First-principles data

CaIn2N2 in R-3m | r²SCAN | bulk modulus 106 GPa
Ru3Rh5 in Pmm2 | r²SCAN | spread of the superconducting gap over the Fermi surface in r2SCAN, with any correction for spin-orbit coupling 35 % | London penetration depth without defects in r2SCAN, with any correction for spin-orbit coupling 41 nm | coherence length without defects in r2SCAN, with any correction for spin-orbit coupling 220 nm | product of λ and the phonons' mean square energy 256 meV² | logarithmic mean energy of the phonons that couple in r2SCAN, with any correction for spin-orbit coupling 21.2 meV
CaZrSi2O7 in C2 | r²SCAN+rVV10 (remark: without LO-TO splitting) | highest zone-center phonon 1040 cm-1
LaRh5Si2 in Immm | r²SCAN | density 9.15 g/cm³ | energy above competing phases 17 meV/atom | states at Fermi level 0.49 per eV per atom
Ba2BiH in P4/nmm | r²SCAN | magnetic moment 0.00 μB/atom
ZrNi4P2 in P42/mnm | phonons alone in r²SCAN, at 300 K | mean free path of electrons at 300 K in r2SCAN, with any correction for spin-orbit coupling 3.2 nm | phonon-limited resistivity at 300 K 42.97 μΩ cm
Rh4GeAs3 in Pm | isotropic Eliashberg theory in r²SCAN | superconducting temperature by isotropic Eliashberg theory in r2SCAN 1.8 K
Rb3Mo2Br9 in P63/mmc | r²SCAN+U+rVV10 | magnetic moment 0.00 μB/atom
AgCdAlTe3 in I-42d | r²SCAN+rVV10 | density 5.51 g/cm³ | energy above competing phases 6 meV/atom | cohesive energy 3.06 eV/atom
MgV2O5 in Cmcm | r²SCAN+U+rVV10 | volume 12.5 Å³/atom
RuSbS in P21/c | r²SCAN+rVV10 | volume 18.3 Å³/atom
CaTe2O5 in P21/c | r²SCAN | density 4.56 g/cm³ | energy above competing phases -15 meV/atom | cohesive energy 4.36 eV/atom
GeSiO3 in R-3 | HSE06+D3 | formation energy -2.18 eV/atom
La3BiO in Pm-3m | r²SCAN+rVV10 | volume 25.7 Å³/atom
MgGa2SnN4 in I-42m, (111) surface | r²SCAN (remark: may be polar) | surface energy 2.25 J/m2
Ba3NiO5 in I4/mcm | r²SCAN | density 5.97 g/cm³ | energy above competing phases 73 meV/atom | cohesive energy 5.02 eV/atom | states at Fermi level 0.38 per eV per atom